According to RPBE//rev-vdW-DF2, SiCl$_4$* → SiCl$_3$* + Cl* on Si-terminated tetragonal MoSi$_2$(112) with 16.9 preadsorbed Si atoms/nm² (1.24 nm² of surface per periodic cell) (remark: the layer has a lower arrangement that the search missed; the surface itself rearranges; counts from the reactant's rearranged layer; DFT didn't follow the whole path) has an energy of the transition state relative to the gas-phase reactant of 0.58 eV and an energy of the transition state less that on the clean surface, both relative to the gas of -0.78 eV.
At the rev-vdW-DF2 level, the reaction Ru(cymene)(chd)* → Ru(cyclo[CH2CHCHCHCHCH])(cymene)* + H* on Ru(10-15) precovered with 5.9 CO per nm² (1.69 nm² cell, chd: 1,3-cyclohexadiene, cymene: p-cymene) (remark: this method missed its lab check on clean surfaces' barriers; the barrier may be too high, as the path starts above the reactants' lowest state; any barrier to entering the layer is left out) shows an energy of the transition state relative to the gas-phase reactant of -3.89 eV.
According to optB88-vdW//rev-vdW-DF2, Cl transfer to the surface (MoO$_2$Cl$_2$* → MoO$_2$Cl* + Cl*) on the Si-terminated Mo$_3$Si(110) slab with a preadsorbed H layer of 14.8 atoms nm⁻² (1.35 nm² of surface per periodic cell) (remark: the same calculation in rev-vdW-DF2 missed its lab check on clean surfaces' barriers; the layer rearranges into a higher form than its reference, and a lower one may exist) has an energy of the transition state relative to the gas-phase reactant of -1.75 eV and an energy of the transition state less that on the clean surface, both relative to the gas of 0.89 eV.
At the r²SCAN+rVV10//rev-vdW-DF2 level, the reaction SiH3N(CH3)2* → SiH2N(CH3)2* + H* on Si-terminated MnP-type RhSi(011) (axes b < a < c) precovered with 3.8 PF3 per nm² (1.58 nm² of surface per periodic cell) (remark: the same calculation in rev-vdW-DF2 missed its lab check on clean surfaces' barriers; the layer rearranges into a higher form than its reference, and a lower one may exist) shows an energy of the transition state relative to the gas-phase reactant of -1.05 eV and an energy of the transition state less that on the clean surface, both relative to the gas of 0.86 eV.
At the RPBE//rev-vdW-DF2 level, bond scission in Nb(CH$_3$)$_3$Cl$_2$* to give Nb(CH$_3$)$_2$Cl$_2$* and CH$_3$* on Si-terminated NbSi$_2$(10$\bar{1}$2) with a pre-existing I adlayer of 5.2 atoms per nm² (1.53 nm² of surface per periodic cell) (remark: the layer rearranges into a higher form than its reference, and a lower one may exist) shows an energy of the transition state relative to the gas-phase reactant of 4.32 eV.
At the rev-vdW-DF2 level, IrCl(CO)$_3$* → IrCl(CO)$_2$* + CO* on CH$_3$/Ir(111) (CH$_3$ precoverage = 5.8 nm⁻²) (1.03 nm² of surface per periodic cell) (remark: this method missed its lab check on clean surfaces' barriers; the saddle has no imaginary mode on a rigid slab; the layer rearranges into a higher form than its reference, and a lower one may exist) shows an energy of the transition state relative to the gas-phase reactant of -1.96 eV and an energy of the transition state less that on the clean surface, both relative to the gas of 1.35 eV.
At the RPBE//rev-vdW-DF2 level, HCOOH* → CHOH* + O* on Rh(111) already carrying 3.0 × 10¹⁴ PF$_3$/cm² (1.01 nm² of surface per periodic cell) (remark: the barrier may be too high, as the path starts above the reactants' lowest state; any barrier to entering the layer is left out) shows an energy of the transition state relative to the gas-phase reactant of 1.27 eV.
According to optB88-vdW//rev-vdW-DF2, the reaction SiFI3* → SiI3* + F* on Ni/Si-terminated NiSi(010) (axes b < a < c) (remark: the same calculation in rev-vdW-DF2 missed its lab check; it probably has a faster way to split; only an estimate, as no saddle converged; a reactant or product has no intact minimum) has an energy of the transition state relative to the gas-phase reactant of -1.03 eV.
According to optB88-vdW//rev-vdW-DF2, the reaction (CH3)2NNH2* → CH3N(CH2)NH2* + H* on Mo(110) precovered with 4.5 N(CH3)2 per nm² (1.12 nm² cell) (remark: the same calculation in rev-vdW-DF2 missed its lab check on clean surfaces' barriers; the barrier may be too high, as the path starts above the reactants' lowest state; the layer rearranges into a higher form than its reference, and a lower one may exist) has an energy of the transition state relative to the gas-phase reactant of 0.37 eV and an energy of the transition state less that on the clean surface, both relative to the gas of 1.59 eV.
According to r²SCAN+rVV10//rev-vdW-DF2, the TiSi$_2$(111) surface reaction SiH$_3$Cl* → SiH$_2$Cl* + H* (C54 structure, Si-terminated slab, 15.4 at./nm² of preadsorbed F) (1.36 nm² of surface per periodic cell) (remark: the same calculation in rev-vdW-DF2 missed its lab check on clean surfaces' barriers; the layer has a lower arrangement that the search missed; the barrier may be too high, as the path starts above the reactants' lowest state; the surface itself rearranges; counts from the reactant's rearranged layer; the top may be too high, as its layer is in a higher form than the reactant's; may include a further rebuilding of the surface) has an energy of the transition state relative to the gas-phase reactant of 1.98 eV.
At the optB88-vdW//rev-vdW-DF2 level, the reaction AlH3(N(CH3)3)* → AlH2(N(CH3)3)* + H* on Al/Rh-terminated RhAl(110) precovered with 15.8 Al per nm² (1.01 nm² of surface per periodic cell) (remark: the same calculation in rev-vdW-DF2 missed its lab check on clean surfaces' barriers; the barrier may be too high, as the path starts above the reactants' lowest state; the surface itself rearranges) shows an energy of the transition state relative to the gas-phase reactant of -0.80 eV and an energy of the transition state less that on the clean surface, both relative to the gas of 2.15 eV.
According to r²SCAN+rVV10//rev-vdW-DF2, the reaction Al(N(CH3)2)3* → Al(N(CH3)2)2* + N(CH3)2* on Al-terminated RuAl(100) precovered with 1.9 (EtCp) per nm² (1.61 nm² of surface per periodic cell) (remark: the same calculation in rev-vdW-DF2 missed its lab check on clean surfaces' barriers; the layer has a lower arrangement that the search missed; the layer rearranges into a higher form than its reference, and a lower one may exist; the search may have missed a lower arrangement of the layer) has an energy of the transition state relative to the gas-phase reactant of -1.32 eV and an energy of the transition state less that on the clean surface, both relative to the gas of 0.87 eV.
At the optB88-vdW//rev-vdW-DF2 level, Cl transfer to the surface (SiH$_3$Cl* → SiH$_3$* + Cl*) on the Si-terminated TaSi$_2$(10$\bar{1}$2) slab with a preadsorbed I layer of 6.5 atoms nm⁻² (1.53 nm² of surface per periodic cell) (remark: the same calculation in rev-vdW-DF2 missed its lab check on clean surfaces' barriers; the barrier may be far too high, as the path may not begin at the reactant's lowest pose; the surface itself rearranges; the search may have missed a lower arrangement of the layer) shows an energy of the transition state relative to the gas-phase reactant of 1.57 eV.
At the rev-vdW-DF2 level, the reaction Ni(CH2CHCH2)(Cp)* → Ni(CH2CHCH2)* + (Cp)* on Ni-terminated δ-Ni2Si(100) (axes b < a < c) precovered with 1.9 CH2CHCH2 per nm² (1.05 nm² of surface per periodic cell) (remark: this method missed its lab check on clean surfaces' barriers; the layer rearranges into a higher form than its reference, and a lower one may exist) shows an energy of the transition state relative to the gas-phase reactant of -1.83 eV.
According to optB88-vdW//rev-vdW-DF2, the reaction Al(N(CH3)2)3* → Al(N(CH3)2)2* + N(CH3)2* on Al/Ni-terminated NiAl(110) precovered with 1.2 iPr-amd per nm² (1.64 nm² cell, iPr-amd: N,N'-diisopropylacetamidinate) (remark: the same calculation in rev-vdW-DF2 missed its lab check on clean surfaces' barriers; any barrier to entering the layer is left out) has an energy of the transition state relative to the gas-phase reactant of -1.06 eV.
According to rev-vdW-DF2, the reaction SiH3Cl* → SiH2Cl* + H* on Si-terminated CoSi2(111) precovered with 2.7 Me-amd per nm² (1.49 nm² cell, Me-amd: N,N'-dimethylacetamidinate) (remark: this method missed its lab check on clean surfaces' barriers; the layer has a lower arrangement that the search missed; any barrier to entering the layer is left out; DFT didn't follow the whole path) has an energy of the transition state relative to the gas-phase reactant of -0.26 eV.